Computed values

Calculations on the gas-phase reaction MoOCl4 + SiF(OH)(OSiH3)2 → MoO(OSiF(OSiH3)2)Cl3 + HCl (second reactant: a molecular model of a silanol beside a fluoride; surface modeled: silica) with ωB97X-D3(BJ) yield a r_Mo–O (new bond in product 1) of 1.86 angstrom, a Mayer bond order of the new Mo-O bond in the first product of 1.00, a first product's Hirshfeld charge on molybdenum of 0.88 e, a d(H–Cl) of the new bond in the second product of 1.28 angstrom and a MBO(H–Cl) for the new bond in the second product of 0.99.
Calculations on the gas-phase silylation MoO2(acac)2 + SiH4 → MoO2(SiH3)(acac) + Hacac (Hacac: acetylacetone (enol), acac: acetylacetonate) with ωB97X-D3(BJ) yield a Mo–O bond distance (reacting bond, first reactant) of 2.00 angstrom, a Mo–O Mayer bond order in the first reactant (reacting bond) of 0.95, a net charge on the Mo atom in reactant 1 by Hirshfeld partitioning of 0.93 e, a R_H–Si (reacting bond in reactant 2) of 1.48 angstrom and a MBO of the reacting H–Si bond in reactant 2 of 0.96.
Calculations on the intermediate in the aqueous cleavage of the Mo-O bond of MoO2(OH)-OMoO2OH (a cluster model of MoO3) by HF2⁻ with NH4⁺ (3 further explicit waters, etchant at 1 mol/L, its parts already together, a path on which the metal first binds the new group; at this point: with the bond whole and a new group other than water on the metal) with B3LYP-D4/C-PCM yield a Mo–O distance to the leaving group of 1.926 angstrom, an internuclear separation R(Mo–F) of the new bond of 2.031 angstrom and an angle between the newly bound group and the leaving group at the reaction center of 81 degrees.
With ωB97X-D3(BJ), we obtain for the gas-phase oxygen atom transfer reaction MoCl4 + N2O → MoOCl4 + N2 a r_Mo–O (new bond in product 1) of 1.63 angstrom, a Mayer bond order of the new Mo-O bond in the first product of 2.14 and a first product's Hirshfeld charge on molybdenum of 0.82 e.
Calculations on the gas-phase reaction MoO2Br2 + Si(OH)2(OSiH3)2 → MoO2(OSi(OH)(OSiH3)2)Br + HBr (second reactant: a molecular model of a geminal silanol; surface modeled: silica) with ωB97X-D3(BJ) yield a r_Mo–O (new bond in product 1) of 1.85 angstrom, a Mayer bond order of the new Mo-O bond in the first product of 0.88, a first product's Hirshfeld charge on molybdenum of 0.92 e, a d(H–Br) of the new bond in the second product of 1.42 angstrom and a MBO(H–Br) for the new bond in the second product of 0.99.
Calculations on the first intermediate in the aqueous cleavage of the Mo-O bond of MoO2(OH)-OMoO2OH (a cluster model of MoO3) by acetic acid (3 further explicit waters, etchant at 1 mol/L, a path on which the metal first binds the new group; at this point: with the bond whole and a new group other than water on the metal) with B3LYP-D4/C-PCM yield a Mo–O distance to the leaving group of 1.971 angstrom.
With ωB97X-D3(BJ), we obtain for gaseous MoO2Me⁻ (triplet, anion of: methyldioxomolybdenum) (remark: a ground state's spin is unsure) a Mo(center)–O(ligand) distance of 1.735 angstrom, a Mo–C separation of 2.201 angstrom, an angle between the Mo–C and Mo–O bonds of 116 degrees and an O–Mo–O valence angle of 128 degrees.
Calculations on gaseous Mo(O)HCl⁻ (doublet, anion of: chlorohydridooxomolybdenum) with ωB97X-D3(BJ) yield a Mo–O separation of 1.665 angstrom, a Mo–H separation of 1.760 angstrom, a Mo–Cl separation of 2.354 angstrom, an angle between the Mo–Cl and Mo–H bonds of 123 degrees, an angle between the Mo–Cl and Mo–O bonds of 125 degrees and an angle between the Mo–H and Mo–O bonds of 111 degrees.
With ωB97X-D3(BJ), we obtain for gaseous MoO2(NMe2)⁺ (singlet, cation of: (dimethylamido)dioxomolybdenum) a Mo(center)–O(ligand) distance of 1.659 angstrom, a Mo–N separation of 1.866 angstrom, an angle between the Mo–N and Mo–O bonds of 107 degrees and an O–Mo–O valence angle of 111 degrees.
Calculations on gaseous MoOBr3⁻ (triplet, anion of: tribromooxomolybdenum) with ωB97X-D3(BJ) yield a Mo–O separation of 1.661 angstrom, a Mo(center)–Br(ligand) distance of 2.494 angstrom, a Br–Mo–Br valence angle of 104 degrees, a smallest Br–Mo–O bond angle of 114 degrees and a largest angle subtended at Mo by Br and O of 115 degrees.
With ωB97X-D3(BJ), we obtain for gaseous MoO2(Me-amd)⁺ (singlet, cation of: (N,N'-dimethylacetamidinato)dioxomolybdenum) a Mo(center)–O(ligand) distance of 1.649 angstrom, a Mo(center)–N(ligand) distance of 2.005 angstrom, a N–Mo–N valence angle of 68 degrees, a smallest N–Mo–O bond angle of 119 degrees, a largest angle subtended at Mo by N and O of 120 degrees and an O–Mo–O valence angle of 107 degrees.
With ωB97X-D3(BJ), we obtain for gaseous MoOF2 (name: difluorooxomolybdenum) a Mo–O separation of 1.648 angstrom, a Mo(center)–F(ligand) distance of 1.878 angstrom, a F–Mo–F valence angle of 116 degrees and an angle between the Mo–F and Mo–O bonds of 122 degrees.
With ωB97X-D3(BJ), we obtain for the gas-phase reaction MoO2Br2 + SiF(OH)(OSiH3)2 → MoO2(OSiF(OSiH3)2)Br + HBr (second reactant: a molecular model of a silanol beside a fluoride; surface modeled: silica) a r_Mo–O (new bond in product 1) of 1.85 angstrom, a Mayer bond order of the new Mo-O bond in the first product of 0.87, a first product's Hirshfeld charge on molybdenum of 0.93 e, a d(H–Br) of the new bond in the second product of 1.42 angstrom and a MBO(H–Br) for the new bond in the second product of 0.99.
Calculations on gaseous MoO2Me⁺ (singlet, cation of: methyldioxomolybdenum) with ωB97X-D3(BJ) yield a Mo(center)–O(ligand) distance of 1.640 angstrom, a Mo–C separation of 2.056 angstrom, a smallest C–Mo–O bond angle of 103 degrees, a largest angle subtended at Mo by C and O of 104 degrees and an O–Mo–O valence angle of 105 degrees.
With ωB97X-D3(BJ), we obtain for gaseous MoO2H2⁻ (doublet, anion of: dihydridodioxomolybdenum) a Mo(center)–O(ligand) distance of 1.717 angstrom, a Mo(center)–H(ligand) distance of 1.742 angstrom, a H–Mo–H valence angle of 91 degrees, an angle between the Mo–H and Mo–O bonds of 110 degrees and an O–Mo–O valence angle of 122 degrees.